{"formula": "Ag₃ZnCa₆Ba₂", "sg": "I4mm, tetragonal", "xc": "r²SCAN+SOC", "remark": "doubtful: it includes the strain energy of another functional's geometry", "excess enthalpy over a mechanical mixture of P4mm BaCa₃Zn₂ and P4mm BaCa₃Ag₂ [meV atom⁻¹]": 3.513}
{"formula": "AgZnCa₃Ba", "sg": "Imm2, orthorhombic", "xc": "r²SCAN+SOC", "remark": "doubtful: it includes the strain energy of another functional's geometry", "excess enthalpy over a mechanical mixture of P4mm BaCa₃Zn₂ and P4mm BaCa₃Ag₂ [meV atom⁻¹]": 5.882}
{"formula": "Ba2Ca6Zn3Ag", "sg": "I4mm", "xc": "r²SCAN+SOC", "remark": "doubtful: it includes the strain energy of another functional's geometry", "excess enthalpy over a mechanical mixture of P4mm BaCa₃Zn₂ and P4mm BaCa₃Ag₂ [meV atom⁻¹]": 1.088}